DFT results

[r2SCAN+rVV10] BaCeN₂ (barium cerium nitride) (P6₃/mmc, hexagonal), (0001) surface: E_surf = 1.0 J/m^2
[r2SCAN+rVV10] RbSiHSe (C2/m, monoclinic): heat of formation = -0.7 eV per atom
[DFT (r2SCAN)] calcium dialuminate (C2/c, monoclinic): heat of formation = -3.3 eV per atom; vs observed: formation enthalpy = -4025.8 kJ/mol (298 K)
[r2SCAN+rVV10] MgSiCl (P-3m1, trigonal), (0001) surface: valence band maximum below the vacuum level = 3.5 eV